First-principles data

At the PBE+D3(BJ) level, a sheet of WS2 (two layers, turned 180°, S over a hollow) shows an ionisation energy of 5.28 eV.

According to r2SCAN+D3(BJ), tungsten sulfoselenide (WSeS) (P3̄m1, no. 164) ((2+2) SL) has a static dielectric constant of 11.4.

According to PBEsol, tetragonal WSi2 (I4/mmm) has a formation enthalpy of -0.44 eV per atom. Measurements on it find a formation enthalpy of -22.4 kcal/mol (tetragonal).

At the SevenNet-l3i5+D3(BJ) (machine-learned potential) level, HfZrTiSnO₈ (C222, no. 21) ((2+2) SL) shows a cell volume per atom of 13.6 Å³ per atom.

According to r2SCAN, IrNi₂Cu₃ (P3m1, no. 156) has a magnetic moment per atom of 0.26 μB per atom.

According to rev-vdW-DF2, a sheet of WTe2 (two layers, turned 180°, Te over a hollow) has an ionisation energy of 4.92 eV.

According to PBEsol, Y₂TaNbO₈ (P1̄, no. 2) ((2+2) SL) has an electron band mass of 4.41 m_0.

According to PET-OMat-S (machine-learned potential), CoNiGe4 (P4/mmm) has a cell volume per atom of 15.2 Å³ per atom.

At the EAM (force field) level, Fe2CoAu (Pmmm) (remark: doubtful: it relaxed to a cell whose proportions differ from the given one's by over 8%) shows a Hill-averaged shear modulus G_H of 41.19 GPa, a VRH-averaged elastic modulus E of 113.0 GPa and a highest Γ-point phonon frequency of the simulation cell of 244.4 1/cm.

At the PBE+D3(BJ) level, HfSn3S8 (Cm) shows a formation enthalpy of -0.79 eV per atom.

At the AM05 level, LaAg₂ (P6/mmm, no. 191) shows a cell volume per atom of 23.5 Å³ per atom.

According to LDA, NbWSe₂S₂ (P3m1, no. 156) ((2+2) SL) (remark: doubtful: it includes the strain energy of another functional's geometry) has a formation enthalpy of -0.93 eV per atom.